DFT results

- YTaO4 (I41/amd): HSE06 hybrid DFT (remark: doubtful) orientationally averaged effective hole mass (harmonic average) 4.877 mₑ
- Pb2CdS2Se (P1): GGA-PBEsol (remark: doubtful: it relaxed to a cell whose proportions differ from the given one's by over 8%) orientationally averaged effective hole mass (harmonic average) 0.331 mₑ, Voigt–Reuss–Hill shear modulus 19.94 GPa, polycrystalline Young's modulus (Hill) 51.32 GPa, Poisson's ratio (Hill) 0.287, longitudinal sound speed in the polycrystalline material 3.037 km s⁻¹
- Al<sub>3</sub>Ga<sub>2</sub>NP<sub>4</sub> (P1, No. 1): TASK orientationally averaged effective hole mass (harmonic average) 0.477 mₑ
- BrO<sub>4</sub>Rb (Pnma, No. 62): r2SCAN meta-GGA (remark: doubtful) orientationally averaged effective hole mass (harmonic average) 5.341 mₑ
- MgSnP2O8 (C2/m): GGA-PBEsol orientationally averaged effective hole mass (harmonic average) 1.972 mₑ, median optical transition energy E<sub>med</sub> 11.00 eV
- BNbO<sub>4</sub> (F-43m, No. 216): r2SCAN meta-GGA (remark: doubtful) orientationally averaged effective hole mass (harmonic average) 2.088 mₑ
- Cd5SSe4 (I-4): GGA-PBEsol orientationally averaged effective hole mass (harmonic average) 0.159 mₑ, Voigt–Reuss–Hill shear modulus 15.85 GPa, polycrystalline Young's modulus (Hill) 43.31 GPa, elastic tensor component C<sub>11</sub> 70.92 GPa, elastic tensor component C<sub>12</sub> 42.71 GPa
- In3AlP2SbAs (Cm): DFT-LDA (remark: doubtful: the gap is so narrow that the bands may be inverted) orientationally averaged effective hole mass (harmonic average) 0.106 mₑ
- As<sub>3</sub>B<sub>8</sub>P<sub>5</sub> (Cm, No. 8): r2SCAN meta-GGA orientationally averaged effective hole mass (harmonic average) 0.319 mₑ, BP–BAs mixing energy (P63mc endmembers as reference) 10.19 meV/atom
- ordered TlOCl<sub>0.5</sub>Br<sub>0.5</sub> (Pmm2, No. 25), 2D slab, 3 layers: MS1 (remark: doubtful) orientationally averaged effective hole mass (harmonic average) 1.912 mₑ
- BaSr2LaRuZnO8 (Amm2): r2SCAN meta-GGA orientationally averaged effective hole mass (harmonic average) 3.457 mₑ, largest single-site spin moment (m<sub>max</sub>) 2.005 μB
- BaIrO<sub>6</sub>Sb (P312, No. 149): r2SCAN+D3(BJ) orientationally averaged effective hole mass (harmonic average) 1.712 mₑ, largest single-site spin moment (m<sub>max</sub>) 0.979 μB
- ordered MgZr<sub>0.75</sub>Ti<sub>0.25</sub>O<sub>3</sub> (P-1, No. 2): HSE06 hybrid DFT orientationally averaged effective hole mass (harmonic average) 0.886 mₑ
- AlVO4 (Cmcm): HSE06 hybrid DFT orientationally averaged effective hole mass (harmonic average) 1.836 mₑ
- Bi<sub>3</sub>O<sub>16</sub>SbV<sub>4</sub> (P2, No. 3): GGA-PBEsol (remark: doubtful: two programs disagree under PBEsol) orientationally averaged effective hole mass (harmonic average) 1.204 mₑ
- HgO<sub>3</sub>V (P-1, No. 2), 2D slab, 1 layer: r2SCAN+D3(BJ) orientationally averaged effective hole mass (harmonic average) 2.395 mₑ
- Mg<sub>7</sub>PbS<sub>4</sub>Se<sub>2</sub>Te<sub>2</sub> (I4mm, No. 107): r2SCAN meta-GGA orientationally averaged effective hole mass (harmonic average) 0.200 mₑ, Pb<sub>4</sub>S<sub>2</sub>SeTe–Mg<sub>4</sub>S<sub>2</sub>SeTe mixing energy (P4mm endmembers as reference) 53.43 meV/atom
- Cs<sub>2</sub>LiSb (Cmcm, No. 63): r2SCAN meta-GGA (remark: doubtful) orientationally averaged effective hole mass (harmonic average) 1.803 mₑ
- At<sub>2</sub>Cd (Fdd2, No. 43): HSE06 hybrid DFT orientationally averaged effective hole mass (harmonic average) 0.613 mₑ
- BiLuO<sub>8</sub>SbY (C2, No. 5): TASK orientationally averaged effective hole mass (harmonic average) 4.207 mₑ
- Cs2SeO3 (P-3m1): HSE06 hybrid DFT (remark: doubtful) orientationally averaged effective hole mass (harmonic average) 2.516 mₑ
- Rb4SSe (R-3m): GGA-PBEsol (remark: doubtful) orientationally averaged effective hole mass (harmonic average) 2.597 mₑ
- Cu<sub>3</sub>NaS<sub>2</sub>Se<sub>2</sub>Zr (Cmm2, No. 35): HSE06 hybrid DFT orientationally averaged effective hole mass (harmonic average) 0.726 mₑ
- LuBiO4 (C2/c): GGA-PBEsol orientationally averaged effective hole mass (harmonic average) 2.497 mₑ, Voigt–Reuss–Hill shear modulus 57.23 GPa, polycrystalline Young's modulus (Hill) 151.6 GPa, Poisson's ratio (Hill) 0.324, longitudinal sound speed in the polycrystalline material 4.731 km s⁻¹